- monoclinic Ag2Sn5 in C2/m, on the lattice of Ag2In5: DFT (PBEsol) calculated E_gap 0.00 eV
- ZrCr2MnO8 in Cm: HSE06 hybrid DFT calculated E_gap 1.25 eV
- monoclinic In2B4AsPSb4 in Cm: DFT (PBEsol) calculated E_gap 0.00 eV
- tetragonal Sc4Au3Cu in P4/mmm, +1.5% biaxial strain in the (001) plane, other dimensions held: mBEEF calculated E_gap 0.00 eV
- triclinic C6Br4F8N2O6 in P-1: DFT-LDA calculated E_gap 2.79 eV
- BaSrCrNbO6 in F-43m, spins ferromagnetic: HSE06 hybrid DFT calculated E_gap 3.35 eV
- cubic Pb4Al6O12Te in I-43m: HSE06 hybrid DFT calculated E_gap 3.20 eV
- orthorhombic TiTa2NiSi4 in Pmm2, at 1.5 GPa: HSE06 hybrid DFT calculated E_gap 0.00 eV
- Mg5Sc3 in Cmmm: HSE06 hybrid DFT calculated E_gap 0.00 eV
- rhombohedral BaGa2P2O7 in R32, on the lattice of BaGa2B2O7: HSE06 hybrid DFT (remark: doubtful: a control may not isolate what it is meant to, or may not be quite as described) calculated E_gap 5.31 eV
- rhombohedral Ba6Re2N6O in R-3, -0.8% biaxial strain in the (0001) plane: DFT (PBEsol) calculated E_gap 0.00 eV
- Ge2Sn2S3Te in Cm: DFT (PBEsol) calculated E_gap 0.15 eV